Relaxed structures from a DFT study of interstitial He at the Si core of the basal 90° Shockley partial in SiC (P63mc)

They can include metastable forms and reference structures, such as a clean host or a free molecule. Learned potentials proposed many of the starting structures, and made any amorphous part.

The defect in the dipole's cell (C448HeSi448, charge +1, net moment 1 μB), relaxed in r2SCAN:
897
Lattice="19.5527 -20.1928 -1.5565 17.7566 20.1928 1.5522 0 0 12.3107" pbc="T T T"
Si 8.975 -2.385 -0.185
C 8.891 -5.502 -0.064
C 17.577 -17.965 -0.017
Si 19.371 -17.342 -0.011
C 19.454 -15.449 -0.012
Si 15.941 -14.793 -0.013
Si 21.244 -14.825 -0.012
C 15.97 -12.904 -0.012
C 21.283 -12.922 -0.013
Si 14.208 -12.272 -0.013
Si 19.513 -12.288 -0.012
Si 24.853 -12.313 -0.02
C 14.205 -10.4 -0.013
C 19.521 -10.396 -0.011
C 24.866 -10.401 -0.014
Si 12.431 -9.786 -0.015
Si 17.743 -9.765 -0.011
Si 23.084 -9.759 -0.012
Si 28.435 -9.768 -0.016
C 12.413 -7.914 -0.019
C 17.721 -7.872 -0.01
C 23.077 -7.847 -0.008
C 28.445 -7.838 -0.008
Si 8.884 -7.35 -0.036
Si 14.172 -7.28 -0.012
Si 19.49 -7.242 -0.008
Si 24.859 -7.205 -0.007
Si 30.237 -7.212 -0.017
C 14.131 -5.404 -0.008
C 19.437 -5.351 -0.005
C 24.831 -5.29 0
C 30.263 -5.292 -0.021
Si 10.646 -4.885 -0.019
Si 5.41 -4.81 -0.022
Si 15.875 -4.747 -0.005
Si 21.2 -4.709 -0.005
Si 32.084 -4.693 -0.013
Si 26.621 -4.627 0.031
C 10.654 -3.055 -0.009
C 5.491 -2.925 -0.019
C 15.776 -2.856 0.003
C 21.084 -2.812 -0.004
C 32.163 -2.785 -0.018
Si 13.989 -2.253 0.004
Si 3.791 -2.237 0.01
Si 19.263 -2.198 0
Si 24.643 -2.119 0.021
Si 30.377 -2.114 -0.031
C 13.787 -0.366 0.029
C 19.054 -0.312 0.004
C 36.006 -0.303 -0.01
C 26.565 -2.687 0.091
C 4.054 -0.345 0.07
Si 5.933 0.243 0.122
Si 11.992 0.229 0.072
Si 27.168 0.538 0.367
Si 9.407 0.205 1.202
C 8.073 -3.026 1.362
Si 25.078 0.537 1.407
C 8.969 2.095 1.413
C 20.23 -17.98 1.531
C 22.119 -15.467 1.528
C 16.806 -15.432 1.525
Si 23.92 -14.853 1.521
Si 18.585 -14.808 1.526
C 13.326 -12.88 1.526
C 18.623 -12.912 1.526
C 23.953 -12.941 1.521
Si 16.858 -12.28 1.525
Si 22.179 -12.297 1.525
C 11.55 -10.407 1.525
C 16.86 -10.397 1.526
C 22.191 -10.396 1.527
C 27.54 -10.413 1.522
Si 9.774 -9.803 1.522
Si 15.086 -9.774 1.526
Si 20.409 -9.763 1.528
Si 25.761 -9.76 1.525
C 9.766 -7.94 1.51
C 15.064 -7.892 1.525
C 20.392 -7.862 1.53
C 25.764 -7.836 1.53
Si 11.531 -7.322 1.525
Si 16.825 -7.256 1.529
Si 22.168 -7.229 1.531
Si 27.551 -7.196 1.534
C 6.258 -5.454 1.515
C 11.51 -5.462 1.529
C 16.774 -5.37 1.533
C 22.12 -5.331 1.534
C 27.559 -5.273 1.545
Si 8.03 -4.875 1.457
Si 13.243 -4.785 1.53
Si 18.527 -4.726 1.534
Si 23.892 -4.681 1.536
Si 29.387 -4.662 1.531
C 2.889 -2.87 1.54
C 13.169 -2.895 1.543
C 18.414 -2.832 1.539
C 23.776 -2.783 1.541
C 29.455 -2.762 1.531
Si 6.373 -2.357 1.525
Si 11.397 -2.31 1.526
Si 16.61 -2.216 1.545
Si 21.937 -2.176 1.538
Si 33.119 -2.176 1.524
C 1.342 -0.316 1.549
C 21.692 -0.293 1.539
C 33.356 -0.281 1.497
Si 19.892 0.33 1.546
Si 35.161 0.337 1.521
Si 29.928 0.395 1.517
C 3.352 2.194 1.55
C 19.726 2.222 1.545
Si 5.182 2.796 1.543
Si 10.753 2.757 1.515
Si 16.154 2.823 1.548
Si 21.466 2.87 1.543
Si 31.86 2.896 1.54
C 5.248 4.696 1.535
C 10.689 4.659 1.531
C 16.069 4.713 1.544
C 21.396 4.752 1.547
C 31.921 4.781 1.54
Si 7.057 5.305 1.508
Si 12.47 5.315 1.54
Si 17.837 5.357 1.544
Si 28.427 5.464 1.544
C 7.077 7.227 1.526
C 12.445 7.225 1.541
C 17.799 7.252 1.544
C 23.119 7.287 1.547
C 28.426 7.325 1.54
Si 10.655 7.851 1.538
Si 16.013 7.87 1.543
Si 21.341 7.892 1.545
Si 26.652 7.922 1.546
C 10.659 9.769 1.541
C 16.008 9.765 1.544
C 21.33 9.768 1.542
C 26.645 9.78 1.537
Si 14.231 10.401 1.543
Si 19.558 10.399 1.543
Si 24.868 10.388 1.539
C 14.253 12.308 1.546
C 19.573 12.289 1.544
C 24.867 12.254 1.534
Si 16.042 12.929 1.546
Si 21.348 12.901 1.541
C 16.097 14.824 1.548
C 21.39 14.782 1.542
Si 17.893 15.45 1.548
Si 27.663 -2.101 1.602
C 11.157 -0.42 1.593
C 16.395 -0.33 1.563
Si 3.152 0.303 1.566
Si 14.571 0.286 1.586
C 14.384 2.178 1.552
C 30.083 2.288 1.553
C 24.912 2.388 1.552
Si 26.662 2.998 1.595
C 26.665 4.85 1.57
Si 23.144 5.411 1.551
C 18.005 17.347 1.554
Si 16.257 17.994 1.55
C 28.158 -0.242 1.729
C 6.746 -0.522 1.758
C 8.278 -0.526 2.471
Si 8.809 -2.356 2.905
Si 8.884 -7.336 3.045
C 8.88 -5.477 3.019
Si 10.619 -4.829 3.049
Si 24.686 -2.124 3.044
C 24.412 -0.237 3.005
C 30.816 -0.25 3.01
Si 32.565 0.362 3.048
Si 7.942 2.718 2.971
C 7.955 4.641 3.026
C 17.573 -17.964 3.063
Si 19.367 -17.341 3.068
C 19.452 -15.448 3.066
Si 15.952 -14.779 3.064
Si 21.242 -14.823 3.065
C 15.977 -12.896 3.066
C 21.282 -12.921 3.064
Si 14.211 -12.273 3.066
Si 19.512 -12.288 3.066
Si 24.855 -12.315 3.058
C 14.208 -10.402 3.066
C 19.52 -10.396 3.067
C 24.867 -10.402 3.063
Si 12.433 -9.791 3.063
Si 17.742 -9.766 3.067
Si 23.085 -9.76 3.066
Si 28.435 -9.767 3.063
C 12.419 -7.924 3.059
C 17.721 -7.873 3.068
C 23.077 -7.847 3.069
C 28.445 -7.838 3.071
Si 14.174 -7.282 3.063
Si 19.489 -7.243 3.069
Si 24.86 -7.207 3.069
Si 30.237 -7.213 3.074
C 14.134 -5.405 3.065
C 19.436 -5.352 3.073
C 24.834 -5.293 3.07
C 30.265 -5.293 3.081
Si 5.41 -4.816 3.064
Si 15.875 -4.746 3.072
Si 21.199 -4.711 3.073
Si 32.091 -4.7 3.072
Si 26.625 -4.632 3.073
C 5.497 -2.939 3.072
C 10.576 -2.935 3.056
C 15.772 -2.852 3.08
C 21.082 -2.815 3.076
C 32.183 -2.803 3.076
C 26.575 -2.693 3.073
Si 3.786 -2.247 3.079
Si 13.98 -2.247 3.087
Si 19.263 -2.2 3.079
Si 30.416 -2.117 3.065
C 13.701 -0.365 3.142
C 3.972 -0.349 3.109
C 19.055 -0.315 3.081
C 35.998 -0.302 3.073
Si 5.766 0.24 3.145
Si 0.504 0.321 3.091
Si 17.249 0.313 3.091
Si 22.556 0.363 3.051
C 6.068 2.131 3.066
C 11.664 2.12 3.087
C 17.073 2.205 3.085
C 22.356 2.249 3.084
C 32.709 2.256 3.073
C 27.527 2.379 3.141
Si 2.487 2.83 3.091
Si 13.454 2.783 3.091
Si 18.825 2.846 3.082
Si 24.067 2.938 3.096
Si 34.487 2.872 3.074
Si 29.28 3.005 3.085
C 13.378 4.681 3.081
C 18.742 4.732 3.083
C 24.031 4.806 3.1
C 29.3 4.854 3.079
Si 9.759 5.277 3.065
Si 15.157 5.336 3.083
Si 20.499 5.378 3.083
Si 31.073 5.441 3.078
Si 25.781 5.455 3.101
C 9.759 7.206 3.075
C 15.123 7.239 3.082
C 20.464 7.265 3.083
C 25.77 7.317 3.088
Si 7.978 7.859 3.069
Si 13.334 7.859 3.082
Si 18.683 7.881 3.082
Si 23.994 7.911 3.084
Si 29.312 7.925 3.079
C 13.334 9.766 3.083
C 18.673 9.767 3.082
C 23.984 9.774 3.079
Si 11.555 10.415 3.081
Si 16.899 10.4 3.082
Si 22.211 10.395 3.08
C 11.571 12.34 3.084
C 16.92 12.298 3.084
C 22.218 12.273 3.08
Si 13.369 12.948 3.083
Si 18.701 12.92 3.083
Si 23.991 12.872 3.073
C 13.414 14.85 3.084
C 18.754 14.809 3.086
Si 20.54 15.429 3.084
Si 15.224 15.466 3.086
C 15.328 17.366 3.087
Si 18.912 17.98 3.093
Si 11.821 0.22 3.188
Si 27.877 0.568 3.423
Si 8.34 0.214 4.293
C 8.058 -3.005 4.496
Si 29.976 0.545 4.467
C 8.796 2.081 4.503
C 20.229 -17.978 4.605
Si 22.037 -17.36 4.609
C 22.118 -15.465 4.603
C 16.803 -15.434 4.604
Si 23.919 -14.851 4.596
Si 18.585 -14.809 4.606
C 13.324 -12.885 4.605
C 18.623 -12.913 4.605
C 23.953 -12.94 4.597
Si 16.858 -12.279 4.606
Si 22.178 -12.297 4.602
C 11.551 -10.407 4.602
C 16.86 -10.396 4.606
C 22.191 -10.396 4.604
C 27.54 -10.414 4.599
Si 9.774 -9.803 4.597
Si 15.086 -9.772 4.604
Si 20.41 -9.762 4.605
Si 25.761 -9.76 4.603
C 9.767 -7.942 4.583
C 15.063 -7.889 4.604
C 20.394 -7.86 4.608
C 25.762 -7.835 4.608
Si 11.529 -7.319 4.589
Si 16.825 -7.255 4.607
Si 22.17 -7.227 4.608
Si 27.548 -7.192 4.609
C 6.258 -5.46 4.597
C 11.509 -5.456 4.582
C 16.773 -5.37 4.61
C 22.127 -5.327 4.611
C 27.54 -5.261 4.618
Si 8.022 -4.865 4.556
Si 13.249 -4.796 4.604
Si 18.527 -4.727 4.612
Si 23.905 -4.68 4.607
Si 29.343 -4.618 4.605
C 2.891 -2.864 4.62
C 13.183 -2.917 4.614
C 18.413 -2.833 4.617
C 23.81 -2.769 4.598
C 29.34 -2.636 4.601
Si 11.416 -2.363 4.627
Si 6.377 -2.298 4.608
Si 16.611 -2.217 4.62
Si 21.95 -2.178 4.607
Si 33.131 -2.176 4.605
C 1.358 -0.317 4.639
C 16.408 -0.331 4.627
C 21.717 -0.293 4.593
C 33.357 -0.282 4.604
Si 14.596 0.288 4.642
Si 19.897 0.331 4.611
Si 35.16 0.338 4.615
Si 25.124 0.4 4.589
C 3.367 2.188 4.633
C 14.4 2.181 4.625
C 19.724 2.221 4.621
C 24.961 2.293 4.63
C 30.141 2.394 4.615
Si 10.684 2.684 4.599
Si 5.202 2.781 4.627
Si 16.162 2.826 4.623
Si 21.461 2.871 4.617
Si 31.896 2.941 4.612
C 10.656 4.619 4.61
C 5.256 4.686 4.615
C 16.073 4.715 4.621
C 21.395 4.754 4.622
C 26.663 4.844 4.643
C 31.941 4.811 4.616
Si 7.064 5.292 4.588
Si 12.453 5.295 4.617
Si 17.84 5.359 4.621
Si 23.138 5.426 4.624
Si 28.429 5.458 4.625
C 7.08 7.219 4.604
C 12.437 7.214 4.618
C 17.801 7.253 4.621
C 23.116 7.296 4.623
C 28.427 7.321 4.621
Si 10.653 7.851 4.614
Si 16.014 7.871 4.62
Si 21.339 7.896 4.622
Si 26.653 7.922 4.624
C 10.659 9.769 4.618
C 16.008 9.766 4.621
C 21.328 9.77 4.62
C 26.644 9.779 4.615
Si 14.231 10.403 4.62
Si 19.557 10.399 4.621
Si 24.869 10.39 4.616
C 14.253 12.311 4.622
C 19.572 12.288 4.622
C 24.868 12.258 4.611
Si 16.042 12.93 4.623
Si 21.347 12.901 4.62
C 16.097 14.825 4.624
C 21.389 14.781 4.621
Si 17.893 15.452 4.625
C 18.004 17.35 4.631
Si 16.254 17.994 4.628
Si 27.392 -2.089 4.663
C 6.594 -0.402 4.687
Si 3.18 0.298 4.666
Si 26.667 2.993 4.655
C 11.026 -0.533 4.837
C 26.889 -0.239 4.775
C 9.484 -0.554 5.513
Si 8.975 -2.385 5.97
C 17.576 -17.965 6.139
Si 19.37 -17.342 6.145
C 19.454 -15.449 6.144
Si 15.941 -14.793 6.142
Si 21.244 -14.825 6.143
C 15.97 -12.904 6.143
C 21.283 -12.922 6.142
Si 14.208 -12.271 6.143
Si 19.513 -12.288 6.143
Si 24.853 -12.313 6.135
C 14.205 -10.399 6.142
C 19.521 -10.396 6.144
C 24.866 -10.401 6.141
Si 12.431 -9.786 6.141
Si 17.743 -9.765 6.144
Si 23.084 -9.76 6.144
Si 28.435 -9.768 6.139
C 12.413 -7.914 6.136
C 17.722 -7.872 6.146
C 23.076 -7.848 6.147
C 28.444 -7.838 6.145
Si 8.884 -7.35 6.12
Si 14.172 -7.28 6.143
Si 19.491 -7.242 6.147
Si 24.859 -7.208 6.147
Si 30.237 -7.214 6.137
C 8.891 -5.502 6.092
C 14.131 -5.404 6.147
C 19.438 -5.35 6.15
C 30.264 -5.293 6.132
Si 10.645 -4.885 6.136
Si 5.41 -4.81 6.134
Si 21.203 -4.709 6.15
Si 32.085 -4.693 6.141
C 10.654 -3.054 6.147
C 5.491 -2.925 6.136
C 21.09 -2.811 6.149
C 32.165 -2.784 6.135
Si 30.383 -2.114 6.119
C 24.292 -0.255 6.127
C 36.008 -0.303 6.148
C 30.631 -0.216 6.076
Si 22.498 0.364 6.142
Si 32.499 0.374 6.122
C 11.69 2.121 6.142
Si 7.953 2.722 6.09
Si 24.062 2.955 6.139
C 7.958 4.644 6.125
Si 9.76 5.281 6.144
Si 7.978 7.859 6.146
C 24.832 -5.293 6.152
Si 15.875 -4.747 6.15
Si 26.628 -4.646 6.175
C 15.775 -2.856 6.158
C 26.584 -2.728 6.224
Si 13.989 -2.253 6.16
Si 3.791 -2.237 6.165
Si 19.266 -2.199 6.153
Si 24.651 -2.153 6.154
C 13.786 -0.366 6.184
C 4.054 -0.345 6.225
C 19.061 -0.312 6.157
Si 11.992 0.229 6.227
Si 0.499 0.323 6.166
Si 17.241 0.312 6.168
C 6.099 2.14 6.183
C 17.07 2.205 6.165
C 22.352 2.253 6.157
C 32.696 2.258 6.152
C 27.518 2.376 6.211
Si 13.466 2.795 6.154
Si 18.824 2.844 6.162
Si 34.483 2.87 6.155
Si 29.284 2.968 6.165
C 13.383 4.688 6.156
C 18.742 4.73 6.161
C 24.03 4.813 6.158
C 29.295 4.83 6.164
Si 15.16 5.339 6.158
Si 20.499 5.378 6.161
Si 31.069 5.433 6.156
Si 25.784 5.454 6.176
C 9.76 7.208 6.152
C 15.125 7.24 6.158
C 20.464 7.265 6.161
C 25.771 7.316 6.165
Si 13.335 7.858 6.156
Si 18.683 7.881 6.16
Si 23.994 7.91 6.162
Si 29.312 7.926 6.157
C 13.335 9.764 6.158
C 18.673 9.767 6.16
C 23.984 9.774 6.157
Si 11.557 10.41 6.158
Si 16.899 10.4 6.16
Si 22.211 10.394 6.158
C 11.576 12.329 6.162
C 16.919 12.299 6.161
C 22.218 12.272 6.157
Si 13.371 12.946 6.163
Si 18.701 12.92 6.161
Si 23.992 12.869 6.152
C 13.419 14.847 6.166
C 18.754 14.81 6.163
Si 20.54 15.432 6.162
Si 15.227 15.465 6.164
C 15.335 17.364 6.167
Si 18.914 17.98 6.173
Si 5.933 0.243 6.277
Si 27.251 0.579 6.429
Si 9.406 0.205 7.357
C 8.073 -3.026 7.517
Si 8.03 -4.875 7.612
Si 24.963 0.608 7.621
C 8.969 2.095 7.568
C 20.23 -17.98 7.687
C 22.119 -15.467 7.684
C 16.804 -15.432 7.68
Si 23.92 -14.853 7.677
Si 18.585 -14.808 7.681
C 13.326 -12.88 7.682
C 18.623 -12.912 7.681
C 23.953 -12.941 7.676
Si 16.857 -12.28 7.681
Si 22.179 -12.298 7.68
C 11.55 -10.407 7.681
C 16.86 -10.397 7.682
C 22.191 -10.396 7.682
C 27.541 -10.412 7.678
Si 9.774 -9.803 7.678
Si 15.086 -9.774 7.682
Si 20.409 -9.763 7.683
Si 25.761 -9.76 7.68
C 9.766 -7.94 7.666
C 15.064 -7.892 7.681
C 20.392 -7.862 7.686
C 25.763 -7.836 7.686
Si 11.531 -7.322 7.681
Si 16.825 -7.256 7.685
Si 22.168 -7.23 7.686
Si 27.552 -7.199 7.69
C 6.258 -5.454 7.67
C 11.51 -5.462 7.684
C 16.774 -5.37 7.688
C 22.122 -5.331 7.689
C 27.561 -5.278 7.702
Si 13.243 -4.785 7.685
Si 18.527 -4.726 7.689
Si 23.896 -4.686 7.692
Si 29.391 -4.673 7.687
C 2.889 -2.87 7.696
C 13.169 -2.895 7.698
C 18.415 -2.832 7.692
C 23.786 -2.781 7.695
C 29.474 -2.768 7.687
Si 6.373 -2.357 7.681
Si 11.397 -2.31 7.682
Si 16.61 -2.216 7.699
Si 21.941 -2.177 7.692
Si 33.119 -2.175 7.68
He 25.93 -1.136 7.729
C 11.157 -0.42 7.748
C 1.343 -0.317 7.705
C 16.395 -0.33 7.715
C 21.702 -0.289 7.691
C 33.354 -0.281 7.653
Si 3.152 0.303 7.722
Si 14.57 0.286 7.739
Si 19.892 0.331 7.698
Si 35.161 0.337 7.678
Si 29.916 0.411 7.665
C 3.353 2.194 7.705
C 14.384 2.178 7.706
C 19.728 2.223 7.7
C 30.077 2.295 7.706
C 24.911 2.416 7.711
Si 5.182 2.796 7.699
Si 10.753 2.757 7.671
Si 16.154 2.823 7.703
Si 21.465 2.875 7.7
Si 31.861 2.899 7.695
C 5.248 4.696 7.69
C 10.689 4.659 7.686
C 16.069 4.713 7.699
C 21.397 4.754 7.701
C 31.92 4.782 7.695
C 26.666 4.851 7.724
Si 7.057 5.306 7.663
Si 12.47 5.315 7.695
Si 17.837 5.358 7.699
Si 23.144 5.413 7.707
Si 28.43 5.467 7.701
C 7.078 7.228 7.682
C 12.445 7.225 7.696
C 17.799 7.252 7.699
C 23.119 7.288 7.702
C 28.427 7.327 7.696
Si 10.655 7.851 7.693
Si 16.013 7.871 7.698
Si 21.341 7.893 7.7
Si 26.652 7.923 7.702
C 10.659 9.769 7.696
C 16.008 9.765 7.699
C 21.33 9.768 7.698
C 26.645 9.781 7.693
Si 14.23 10.401 7.699
Si 19.558 10.399 7.699
Si 24.868 10.388 7.695
C 14.253 12.308 7.701
C 19.573 12.289 7.699
C 24.867 12.254 7.69
Si 16.042 12.929 7.701
Si 21.348 12.901 7.697
C 16.097 14.824 7.703
C 21.39 14.782 7.698
Si 17.893 15.45 7.704
C 18.005 17.347 7.709
Si 16.257 17.994 7.706
Si 27.695 -2.156 7.751
Si 26.675 3.006 7.76
C 6.746 -0.522 7.913
C 28.088 -0.246 7.856
C 8.278 -0.526 8.627
Si 8.809 -2.356 9.061
Si 7.942 2.718 9.127
C 17.571 -17.964 9.218
Si 19.366 -17.341 9.222
C 19.451 -15.448 9.221
Si 15.95 -14.781 9.221
Si 21.241 -14.823 9.22
C 15.977 -12.897 9.221
C 21.282 -12.921 9.219
Si 14.21 -12.274 9.222
Si 19.511 -12.288 9.221
Si 24.855 -12.315 9.213
C 14.207 -10.402 9.221
C 19.52 -10.396 9.222
C 24.867 -10.402 9.219
Si 12.433 -9.791 9.219
Si 17.742 -9.766 9.222
Si 23.085 -9.76 9.221
Si 28.434 -9.767 9.22
C 12.419 -7.924 9.214
C 17.721 -7.873 9.223
C 23.077 -7.848 9.224
C 28.444 -7.837 9.23
Si 8.884 -7.337 9.2
Si 14.174 -7.281 9.218
Si 19.489 -7.243 9.225
Si 24.859 -7.208 9.225
Si 30.237 -7.214 9.231
C 8.88 -5.478 9.175
C 14.134 -5.405 9.22
C 19.437 -5.352 9.228
C 24.833 -5.295 9.229
C 30.265 -5.294 9.24
Si 5.41 -4.816 9.22
Si 10.619 -4.829 9.205
Si 15.875 -4.745 9.227
Si 21.2 -4.711 9.228
Si 32.091 -4.701 9.229
Si 26.626 -4.64 9.238
C 5.497 -2.939 9.228
C 10.576 -2.935 9.212
C 15.772 -2.852 9.235
C 21.084 -2.815 9.229
C 32.183 -2.802 9.233
C 26.581 -2.718 9.244
Si 3.786 -2.247 9.235
Si 13.98 -2.247 9.242
Si 19.263 -2.199 9.232
Si 24.664 -2.145 9.233
Si 30.417 -2.121 9.227
C 19.049 -0.314 9.231
C 30.792 -0.25 9.156
C 35.998 -0.302 9.228
C 24.382 -0.227 9.182
Si 0.504 0.321 9.247
Si 17.246 0.313 9.243
Si 22.527 0.369 9.227
Si 32.554 0.363 9.199
C 6.069 2.131 9.222
C 11.664 2.12 9.242
C 17.072 2.205 9.239
C 22.353 2.255 9.242
C 32.704 2.255 9.227
Si 2.487 2.83 9.247
Si 13.454 2.783 9.246
Si 18.823 2.846 9.237
Si 34.485 2.872 9.229
Si 29.278 3.006 9.247
C 7.955 4.641 9.181
C 13.378 4.681 9.236
C 18.742 4.732 9.237
C 29.299 4.854 9.235
Si 9.759 5.277 9.22
Si 15.157 5.336 9.238
Si 20.498 5.379 9.24
Si 31.072 5.44 9.235
C 9.759 7.206 9.23
C 15.123 7.239 9.238
C 20.464 7.266 9.238
C 25.771 7.315 9.244
Si 7.978 7.859 9.225
Si 13.334 7.859 9.237
Si 18.683 7.881 9.237
Si 23.994 7.91 9.241
Si 29.312 7.924 9.237
C 13.333 9.766 9.238
C 18.673 9.767 9.237
C 23.984 9.774 9.235
Si 11.555 10.415 9.236
Si 16.899 10.4 9.238
Si 22.211 10.394 9.236
C 11.57 12.34 9.24
C 16.92 12.298 9.239
C 22.218 12.273 9.235
Si 13.368 12.948 9.239
Si 18.701 12.92 9.239
Si 23.991 12.872 9.228
C 18.754 14.809 9.241
C 13.413 14.851 9.239
Si 20.54 15.429 9.239
Si 15.224 15.466 9.241
C 15.327 17.366 9.242
Si 18.912 17.98 9.249
C 13.701 -0.365 9.296
C 3.972 -0.349 9.264
Si 5.766 0.24 9.301
Si 11.821 0.22 9.343
C 27.525 2.378 9.299
Si 24.062 2.949 9.278
C 24.03 4.81 9.257
Si 25.784 5.453 9.262
Si 27.862 0.568 9.602
Si 8.34 0.214 10.448
Si 29.964 0.539 10.627
C 9.767 -7.942 10.739
Si 11.53 -7.319 10.744
C 11.509 -5.456 10.737
Si 8.022 -4.865 10.711
C 8.059 -3.005 10.651
C 21.684 -0.293 10.75
C 8.797 2.081 10.658
Si 7.064 5.292 10.743
C 20.228 -17.978 10.76
Si 22.037 -17.36 10.764
C 22.118 -15.465 10.758
C 16.803 -15.434 10.759
Si 23.919 -14.851 10.751
Si 18.584 -14.809 10.761
C 13.323 -12.888 10.761
C 18.623 -12.913 10.76
C 23.953 -12.94 10.752
Si 16.858 -12.28 10.761
Si 22.178 -12.297 10.757
C 11.551 -10.408 10.757
C 16.86 -10.397 10.761
C 22.191 -10.396 10.76
C 27.54 -10.414 10.755
Si 9.775 -9.804 10.753
Si 15.086 -9.772 10.76
Si 20.409 -9.763 10.761
Si 25.761 -9.76 10.759
C 15.063 -7.889 10.759
C 20.393 -7.861 10.763
C 25.762 -7.835 10.764
Si 16.825 -7.255 10.762
Si 22.169 -7.227 10.764
Si 27.547 -7.19 10.77
C 6.258 -5.46 10.752
C 16.773 -5.37 10.765
C 22.125 -5.327 10.767
C 27.538 -5.256 10.784
Si 13.249 -4.796 10.759
Si 18.526 -4.727 10.767
Si 23.902 -4.68 10.768
Si 29.341 -4.615 10.765
C 2.891 -2.864 10.775
C 13.184 -2.917 10.77
C 18.413 -2.833 10.771
C 23.8 -2.773 10.771
C 29.338 -2.636 10.759
Si 11.416 -2.363 10.782
Si 6.377 -2.298 10.764
Si 16.611 -2.216 10.774
Si 21.941 -2.175 10.767
Si 33.129 -2.177 10.763
Si 27.384 -2.078 10.828
C 6.594 -0.402 10.843
C 1.358 -0.317 10.794
C 16.408 -0.33 10.782
C 33.349 -0.282 10.754
Si 3.18 0.298 10.821
Si 14.596 0.288 10.797
Si 19.883 0.33 10.765
Si 35.156 0.338 10.767
Si 25.106 0.394 10.774
C 3.367 2.188 10.789
C 14.399 2.181 10.78
C 19.719 2.222 10.776
C 24.957 2.291 10.793
C 30.136 2.387 10.772
Si 10.684 2.684 10.754
Si 5.202 2.781 10.782
Si 16.161 2.826 10.778
Si 21.456 2.873 10.78
Si 31.891 2.938 10.77
Si 26.668 2.98 10.831
C 10.656 4.619 10.766
C 5.256 4.686 10.77
C 16.073 4.715 10.776
C 21.393 4.755 10.779
C 26.663 4.836 10.801
C 31.939 4.808 10.772
Si 12.453 5.295 10.772
Si 17.84 5.359 10.777
Si 23.137 5.426 10.786
Si 28.427 5.453 10.785
C 7.08 7.22 10.759
C 12.437 7.214 10.773
C 17.801 7.253 10.776
C 23.115 7.296 10.779
C 28.427 7.319 10.777
Si 10.653 7.851 10.77
Si 16.014 7.871 10.776
Si 21.338 7.896 10.778
Si 26.653 7.92 10.781
C 10.659 9.77 10.774
C 16.008 9.766 10.776
C 21.328 9.77 10.775
C 26.645 9.778 10.77
Si 14.231 10.403 10.776
Si 19.557 10.399 10.776
Si 24.869 10.389 10.772
C 14.252 12.311 10.777
C 19.572 12.288 10.777
C 24.868 12.258 10.767
Si 16.042 12.93 10.778
Si 21.347 12.9 10.775
C 16.096 14.826 10.78
C 21.389 14.781 10.776
Si 17.893 15.452 10.781
C 18.003 17.35 10.786
Si 16.254 17.994 10.783
C 26.883 -0.238 10.947
C 11.027 -0.533 10.992
C 9.484 -0.554 11.668
C 30.638 -0.219 12.228
Si 7.953 2.722 12.246
C 24.229 -0.262 12.27
Si 0.498 0.323 12.32
Si 17.239 0.312 12.325
Si 22.484 0.353 12.295
Si 32.496 0.372 12.276
C 6.099 2.14 12.338
C 11.691 2.121 12.298
C 17.069 2.204 12.32
C 22.345 2.248 12.311
C 32.696 2.256 12.307
Si 13.466 2.795 12.31
Si 18.822 2.844 12.318
Si 24.061 2.942 12.315
Si 34.481 2.869 12.311
Si 29.269 2.95 12.328
C 7.958 4.644 12.281
C 13.383 4.688 12.312
C 18.741 4.73 12.317
C 24.027 4.807 12.315
C 29.293 4.821 12.321
Si 9.76 5.281 12.3
Si 15.16 5.339 12.313
Si 20.498 5.378 12.318
Si 25.782 5.449 12.334
Si 31.065 5.428 12.313
C 9.76 7.208 12.307
C 15.125 7.24 12.314
C 20.464 7.265 12.317
C 25.77 7.313 12.321
Si 7.978 7.859 12.302
Si 13.335 7.858 12.311
Si 18.682 7.881 12.316
Si 23.994 7.909 12.318
Si 29.312 7.925 12.313
C 13.335 9.764 12.313
C 18.673 9.767 12.315
C 23.984 9.774 12.312
Si 11.557 10.41 12.314
Si 16.899 10.4 12.315
Si 22.211 10.394 12.314
C 11.576 12.329 12.318
C 16.919 12.299 12.317
C 22.218 12.272 12.313
Si 13.371 12.945 12.319
Si 18.701 12.92 12.316
Si 23.992 12.869 12.307
C 13.419 14.847 12.322
C 18.754 14.81 12.318
Si 20.54 15.432 12.318
Si 15.227 15.465 12.32
C 15.334 17.365 12.323
Si 18.914 17.98 12.329
C 27.514 2.354 12.378
